{"compound": "amorphous InGaZnO4 with a low mass density of 5.53 g cm⁻³", "system": "O atom (of a hydroxyl; neighbours Zn at 2.09 Å (which has 4 O), Ga at 2.11 Å (5 O), In at 2.15 Å (5 O); H at 0.993 Å; 0.99 Å from the defect) at interstitial H (charge +1; as a hydroxyl; nearest metals Zn at 2.5 Å, In at 2.6 Å, Zn at 2.6 Å, Ga at 2.7 Å and Zn at 2.9 Å), spectral broadening 1 eV, measured ZnO peak used as the energy calibration standard", "method": "r2SCAN with a full core hole", "remark": "not checked against measurements; a learned potential made the glass; the structure isn't a minimum in HSE06; includes a lasting rearrangement of the glass", "peak cross-section of the O K-edge absorption (1st of 3 peaks) [Mb]": 0.75, "peak cross-section of the O K-edge absorption (2nd of 3 peaks) [Mb]": 1.41, "peak cross-section of the O K-edge absorption (3rd of 3 peaks) [Mb]": 0.62}
{"compound": "a-In–Ga–Zn–O with cation ratio In:Ga:Zn = 5:1:3", "system": "O atom (neighbours In at 2.12 Å (which has 6 O), In at 2.15 Å (5 O), In at 2.27 Å (6 O), In at 2.29 Å (6 O)), pristine structure from quench run 4, 1 eV line broadening, absolute energy scale set by the measured peak of ZnO", "method": "r2SCAN with half a core hole", "remark": "not checked against measurements; a learned potential made the glass", "peak cross-section of the O K-edge absorption (1st of 2 peaks) [Mb]": 1.29, "peak cross-section of the O K-edge absorption (2nd of 2 peaks) [Mb]": 0.99}
{"compound": "a-In–Ga–Zn–O with cation ratio In:Ga:Zn = 1:1:4", "system": "O atom (neighbours Ga at 1.90 Å (which has 4 O), Zn at 1.94 Å (4 O), Zn at 1.98 Å (3 O), Zn at 2.06 Å (4 O); 3.45 Å from the defect) at an O vacancy (charge 0; the missing O was bonded to 4 Zn; nearest metals Zn at 1.5 Å, Zn at 1.8 Å, Zn at 1.9 Å, Zn at 2.8 Å and Zn at 3.3 Å), spectral broadening 1 eV, measured ZnO peak used as the energy calibration standard", "method": "LAK with a full core hole on r2SCAN geometries", "remark": "not checked against measurements; a learned potential made the glass", "peak cross-section of the O K-edge absorption (the only peak) [Mb]": 1.34}
{"compound": "a-In–Ga–Zn–O with cation ratio In:Ga:Zn = 1:3:2", "system": "O atom (of a hydroxyl; neighbours Zn at 1.94 Å (which has 4 O), Zn at 1.98 Å (4 O), Zn at 2.16 Å (4 O); H at 0.998 Å; 1.0 Å from the defect) at interstitial H (charge +1; as a hydroxyl; nearest metals Zn at 2.2 Å, Zn at 2.4 Å, Ga at 2.4 Å, Zn at 2.5 Å and Zn at 2.5 Å), spectral broadening 1 eV, measured ZnO peak used as the energy calibration standard", "method": "LAK with a full core hole on r2SCAN geometries", "remark": "not checked against measurements; a learned potential made the glass", "peak cross-section of the O K-edge absorption (1st of 3 peaks) [Mb]": 1.08, "peak cross-section of the O K-edge absorption (2nd of 3 peaks) [Mb]": 0.87, "peak cross-section of the O K-edge absorption (3rd of 3 peaks) [Mb]": 1.10}
{"compound": "Ga2O3 in the amorphous state", "system": "O atom (neighbours Ga at 1.83 Å (which has 4 O), Ga at 1.91 Å (5 O), Ga at 1.93 Å (6 O)), pristine structure from quench run 2, 1 eV line broadening, absolute energy scale set by the measured peak of ZnO", "method": "r2SCAN with half a core hole", "remark": "not checked against measurements; a learned potential made the glass", "peak cross-section of the O K-edge absorption (1st of 3 peaks) [Mb]": 1.33, "peak cross-section of the O K-edge absorption (2nd of 3 peaks) [Mb]": 1.01, "peak cross-section of the O K-edge absorption (3rd of 3 peaks) [Mb]": 0.79}
{"compound": "a-In–Ga–Zn–O with cation ratio In:Ga:Zn = 3:1:2", "system": "O atom (neighbours In at 2.10 Å (which has 5 O), In at 2.19 Å (5 O), In at 2.20 Å (6 O), In at 2.22 Å (6 O)), pristine structure from quench run 1, 1 eV line broadening, absolute energy scale set by the measured peak of ZnO", "method": "r2SCAN with a full core hole", "remark": "not checked against measurements; a learned potential made the glass", "peak cross-section of the O K-edge absorption (1st of 3 peaks) [Mb]": 1.16, "peak cross-section of the O K-edge absorption (2nd of 3 peaks) [Mb]": 0.77, "peak cross-section of the O K-edge absorption (3rd of 3 peaks) [Mb]": 0.33}
{"compound": "amorphous In-Ga-Zn oxide (In:Ga:Zn = 2:1:1)", "system": "O atom (neighbours Zn at 1.97 Å (which has 4 O), In at 2.13 Å (5 O), In at 2.19 Å (5 O), In at 2.22 Å (5 O)), defect-free, quenched sample 1, 1 eV broadening, energy scale calibrated to ZnO's measured peak", "method": "LAK with a full core hole on r2SCAN geometries", "remark": "not checked against measurements; a learned potential made the glass", "peak cross-section of the O K-edge absorption (1st of 2 peaks) [Mb]": 1.14, "peak cross-section of the O K-edge absorption (2nd of 2 peaks) [Mb]": 0.93}
{"compound": "amorphous In-Ga-O with In:Ga = 1:1", "system": "O atom (neighbours Ga at 1.84 Å (which has 4 O), In at 2.08 Å (5 O), In at 2.10 Å (5 O)), pristine structure from quench run 3, 1 eV line broadening, absolute energy scale set by the measured peak of ZnO", "method": "r2SCAN with a full core hole", "remark": "not checked against measurements; a learned potential made the glass", "peak cross-section of the O K-edge absorption (1st of 3 peaks) [Mb]": 0.82, "peak cross-section of the O K-edge absorption (2nd of 3 peaks) [Mb]": 0.94, "peak cross-section of the O K-edge absorption (3rd of 3 peaks) [Mb]": 0.37}
{"compound": "a-In–Ga–Zn–O with cation ratio In:Ga:Zn = 4:2:3", "system": "O atom (neighbours Ga at 1.83 Å (which has 4 O), In at 2.11 Å (5 O), In at 2.14 Å (5 O)), pristine structure from quench run 2, 1 eV line broadening, absolute energy scale set by the measured peak of ZnO", "method": "r2SCAN with half a core hole", "remark": "not checked against measurements; a learned potential made the glass", "peak cross-section of the O K-edge absorption (1st of 3 peaks) [Mb]": 0.64, "peak cross-section of the O K-edge absorption (2nd of 3 peaks) [Mb]": 1.00, "peak cross-section of the O K-edge absorption (3rd of 3 peaks) [Mb]": 1.13}
{"compound": "a-In–Ga–Zn–O with cation ratio In:Ga:Zn = 2:2:1", "system": "O atom (neighbours Ga at 1.89 Å (which has 4 O), In at 2.12 Å (6 O), In at 2.31 Å (5 O)), pristine structure from quench run 1, 1 eV line broadening, absolute energy scale set by the measured peak of ZnO", "method": "LAK with a full core hole on r2SCAN geometries", "remark": "not checked against measurements; a learned potential made the glass", "peak cross-section of the O K-edge absorption (1st of 2 peaks) [Mb]": 1.31, "peak cross-section of the O K-edge absorption (2nd of 2 peaks) [Mb]": 0.85}
{"compound": "amorphous In2O3", "system": "O atom (neighbours In at 2.09 Å (which has 6 O), In at 2.09 Å (5 O), In at 2.23 Å (5 O); 3.59 Å from the defect) at an O vacancy (charge +2; the missing O was bonded to 3 In; nearest metals In at 2.5 Å, In at 2.9 Å, In at 3.2 Å, In at 3.6 Å and In at 3.8 Å), 1 eV broadening, energy scale calibrated to ZnO's measured peak", "method": "r2SCAN with a full core hole", "remark": "not checked against measurements; a learned potential made the glass; includes a lasting rearrangement of the glass", "peak cross-section of the O K-edge absorption (1st of 4 peaks) [Mb]": 1.13, "peak cross-section of the O K-edge absorption (2nd of 4 peaks) [Mb]": 0.64, "peak cross-section of the O K-edge absorption (3rd of 4 peaks) [Mb]": 0.61, "peak cross-section of the O K-edge absorption (4th of 4 peaks) [Mb]": 0.39}
{"compound": "amorphous In-Zn-O with In:Zn = 1:1", "system": "O atom (of a hydroxyl; neighbours In at 2.12 Å (which has 5 O), In at 2.16 Å (5 O), Zn at 2.46 Å (5 O); H at 1.040 Å; 1.04 Å from the defect) at interstitial H (charge +1; as a hydroxyl; nearest metals Zn at 2.4 Å, In at 2.5 Å, Zn at 2.6 Å, In at 2.7 Å and Zn at 2.7 Å), spectral broadening 1 eV, measured ZnO peak used as the energy calibration standard", "method": "r2SCAN with a full core hole", "remark": "not checked against measurements; a learned potential made the glass; includes a lasting rearrangement of the glass", "peak cross-section of the O K-edge absorption (1st of 4 peaks) [Mb]": 0.64, "peak cross-section of the O K-edge absorption (2nd of 4 peaks) [Mb]": 0.69, "peak cross-section of the O K-edge absorption (3rd of 4 peaks) [Mb]": 1.58, "peak cross-section of the O K-edge absorption (4th of 4 peaks) [Mb]": 0.42}
{"compound": "a-In–Ga–Zn–O with cation ratio In:Ga:Zn = 1:2:1", "system": "O atom (neighbours Ga at 1.87 Å (which has 5 O), Zn at 1.97 Å (3 O), Zn at 2.04 Å (4 O), In at 2.40 Å (6 O); 2.4 Å from the defect) at an O vacancy (charge 0; the missing O was bonded to 1 Ga and 3 Zn; nearest metals Zn at 1.5 Å, Zn at 1.6 Å, Zn at 1.6 Å, Ga at 2.7 Å and In at 3.5 Å), spectral broadening 1 eV, measured ZnO peak used as the energy calibration standard", "method": "r2SCAN with half a core hole", "remark": "not checked against measurements; a learned potential made the glass", "peak cross-section of the O K-edge absorption (1st of 3 peaks) [Mb]": 1.28, "peak cross-section of the O K-edge absorption (2nd of 3 peaks) [Mb]": 0.99, "peak cross-section of the O K-edge absorption (3rd of 3 peaks) [Mb]": 0.70}
{"compound": "a-In–Ga–Zn–O with cation ratio In:Ga:Zn = 2:1:2", "system": "O atom (neighbours Ga at 1.82 Å (which has 4 O), Zn at 2.01 Å (4 O), In at 2.08 Å (4 O); 2.77 Å from the defect) at an O vacancy (charge +2; the missing O was bonded to 1 Ga and 3 Zn; nearest metals Ga at 2.1 Å, Zn at 2.2 Å, Zn at 2.3 Å, Zn at 2.7 Å and Zn at 3.2 Å), spectral broadening 1 eV, measured ZnO peak used as the energy calibration standard", "method": "LAK with a full core hole on r2SCAN geometries", "remark": "not checked against measurements; a learned potential made the glass; includes a lasting rearrangement of the glass", "peak cross-section of the O K-edge absorption (1st of 3 peaks) [Mb]": 0.81, "peak cross-section of the O K-edge absorption (2nd of 3 peaks) [Mb]": 0.82, "peak cross-section of the O K-edge absorption (3rd of 3 peaks) [Mb]": 0.45}
{"compound": "amorphous In-Ga-Zn oxide (In:Ga:Zn = 1:1:2)", "system": "O atom (neighbours Ga at 1.80 Å (which has 4 O), Ga at 1.84 Å (4 O), Zn at 2.07 Å (4 O)), defect-free, quenched sample 2, 1 eV broadening, energy scale calibrated to ZnO's measured peak", "method": "r2SCAN with a full core hole", "remark": "not checked against measurements; a learned potential made the glass", "peak cross-section of the O K-edge absorption (1st of 3 peaks) [Mb]": 0.95, "peak cross-section of the O K-edge absorption (2nd of 3 peaks) [Mb]": 1.21, "peak cross-section of the O K-edge absorption (3rd of 3 peaks) [Mb]": 0.67}
{"compound": "amorphous In-Ga-O with In:Ga = 3:1", "system": "O atom (neighbours Ga at 2.01 Å (which has 5 O), In at 2.18 Å (6 O), In at 2.18 Å (5 O), In at 2.19 Å (6 O); 3.07 Å from the defect) at an O vacancy (charge +2; the missing O was bonded to 3 In and 1 Ga; nearest metals Ga at 1.9 Å, In at 2.3 Å, In at 2.5 Å, In at 2.5 Å and In at 3.4 Å), spectral broadening 1 eV, measured ZnO peak used as the energy calibration standard", "method": "LAK with a full core hole on r2SCAN geometries", "remark": "not checked against measurements; a learned potential made the glass; includes a lasting rearrangement of the glass", "peak cross-section of the O K-edge absorption (1st of 2 peaks) [Mb]": 1.21, "peak cross-section of the O K-edge absorption (2nd of 2 peaks) [Mb]": 0.81}